Calculated properties

We ran r2SCAN on Ta5As4 (I4/m) and found that its elongation of the Wulff shape is 1.6, its flatness of the equilibrium crystal shape is 1, its percentage area of the main crystallographic form in the equilibrium habit is 63 %, its weighted surface energy of the Wulff shape is 1.273 J/m², its formation energy of a 5 nm nanoparticle is -0.392 eV per atom and its sphericity of the equilibrium crystal shape is 0.86.

When Sc1 Sn1 Ti2 (Cmcm, no. 63) is calculated with PBEsol, the net magnetization is 0.00 μB per atom.

When Sr15CuGe16O48 (I4mm) is calculated with r2SCAN (remark: the magnetic order is undecided), the net magnetization is 0.01 μB per atom.

When Ba2 N2 Zn1 (I4/mmm, no. 139) is calculated with the study of doping limits (r2SCAN+rVV10, against HSE06's band edges), the n-type doping limit (E<sub>CBM</sub> − E<sub>F</sub>) is -0.71 eV and the p-type pinning level E<sub>pin</sub> − E<sub>VBM</sub> is 0.78 eV.